Simulation summary

We ran r2SCAN on magnesium sulphate (Pmn21) and found that its shear sound speed (polycrystalline) is 4.066 km s⁻¹ and its Debye temperature (elastic) is 612.0 K.
When Al1 Ru2 Sn1 (P4/mmm) is calculated with r2SCAN, the electronic density of states near the Fermi level (within about 0.4 eV) is 0.452 states/eV per atom, the Voigt–Reuss–Hill shear modulus is 117.3 GPa, the E_VRH is 298.0 GPa, the maximum phonon frequency at Γ (simulation cell) is 285.7 cm⁻¹, the enthalpy of mixing ΔH_mix from the Pm-3m end members RuAl and RuSn is -5.134 meV atom⁻¹ and the Poisson's ratio (Voigt–Reuss–Hill average) is 0.270.
When Ag2 Ga1 S1 Sc1 Se3 (P1) is calculated with r2SCAN, the volume per atom is 25.3 Å^3/atom.
We ran HSE06 on SrNiF6 (R-3m) (at 16 GPa) and found that its calculated lowest direct bandgap is 4.062 eV.
We ran SevenNet-l3i5 (machine-learned potential) on Co2 Mo2 W1 (I4mm) and found that its volume per atom is 13.9 Å^3/atom.
When Mn1 Ni1 Ta1 Ti1 (F-43m) is calculated with HSE06 (remark: doubtful: a missing or small moment may come from starting with too little spin, or none), the formation energy per atom is 0.16 eV/atom.
When Ni1 Pd1 V4 (Cmmm) (-3% (001) biaxial strain) is calculated with SevenNet-l3i5 (machine-learned potential) (remark: without LO-TO splitting), the highest phonon wavenumber at q = 0 (without LO–TO splitting) is 257 cm⁻¹.
We ran r2SCAN on Al1 Co2 Ge1 (P4/mmm) and found that its calculated density is 7.824 g/cm3, its mean nearest-neighbor separation is 2.466 Å, its lattice constant a is 4.005 Å, its c-axis length is 2.878 Å and its mean distance between the germanium site and the 8 closest atoms is 2.466 Å.
We ran r2SCAN on As2 Lu1 O8 Sc1 (I-4) and found that its electron effective mass m* is 1.11 m₀.
When Au2 Cu1 Ni1 Sn2 (Immm) (under 16 GPa) is calculated with TPSS, the calculated E_gap is 0.00 eV.
We ran PBEsol on LaLuSbTe (R3m) and found that its Debye temperature (elastic) is 220.7 K.
When PtPdTe3S (P3m1) is calculated with rev-vdW-DF2, the electronic density of states near the Fermi level (within about 0.2 eV) is 0.504 states/eV per atom.
We ran MACE-MPA-0 (machine-learned potential) on WFe3 (Pm-3m) (remark: without LO-TO splitting) and found that its highest phonon wavenumber at q = 0 (without LO–TO splitting) is 191 cm⁻¹.
We ran PET-MAD-S 1.6 (machine-learned potential) on monoclinic dicopper tin trisulfide and found that its lowest zone-centre optic mode frequency (negative when imaginary) is 53.99 cm⁻¹.
We ran PBEsol on VAu3 (I4/mmm) (remark: not the ground state) and found that its net magnetization is 0.55 μ_B/atom.
When AuNi2In (I-4m2) is calculated with BEEF-vdW, the calculated E_gap is 0.00 eV.
We ran SCAN+rVV10 on Ge2 S1 Te3 (Cm) (remark: doubtful: the gap is so narrow that the bands may be crossed or inverted) and found that its calculated E_gap is 0.04 eV.
When MgZn3S2Te2 (R3m) is calculated with PBEsol, the lowest zone-centre optic mode frequency (negative when imaginary) is 26.95 cm⁻¹, the lattice thermal conductivity at room temperature, averaged over x, y and z is 4.395 W/m·K, the 300 K lattice thermal conductivity (LTC) transverse to the c axis is 5.186 W/m·K and the isotopically pure lattice thermal conductivity κ_pure at room temperature, averaged over x, y and z is 4.515 W/m·K.
When Al1 Li1 Mg1 Zn3 (R3m) is calculated with r²SCAN+D3(BJ), the calculated E_gap is 0.00 eV.
When Au1 Mg1 Sb1 (F-43m) (same cell size and shape as MgPtSb) is calculated with PBEsol, the bulk resistivity at room temperature is 20.2 μΩ·cm.
When InGa2Te2Se (Cm) is calculated with rVV10, the harmonic mean of the directional hole effective masses is 0.339 m₀, the Voigt–Reuss–Hill shear modulus is 11.93 GPa, the E_VRH is 30.66 GPa and the Poisson's ratio (Voigt–Reuss–Hill average) is 0.285.
When KBaSb (P63/mmc) is calculated with mBEEF, the electron effective mass m* is 0.36 m₀.
We ran HSE06 on Sn3Ge2Si3 (P3m1) (at 1 GPa) and found that its volume per atom is 25.6 Å^3/atom.
When Ca1 Cu3 Mg2 (P4/mmm) is calculated with rMS-RPBEl, the formation energy per atom is -0.02 eV/atom.